DFT results

We ran TM on Ba2Cs2AsSb in #99 and found that its computed band gap E_g is 1.04 eV.
We ran evGW@r2SCAN on SnPb3S4 in #166 and found that its computed band gap E_g is 0.49 eV.
When YNi2Ga2C in P4/mmm is calculated with HISS, the volume is 13.5 Å3/atom.
When La3FeSn in P4mm is calculated with N12 (remark: without LO-TO splitting), the top zone-centre optical mode is 138 cm^-1.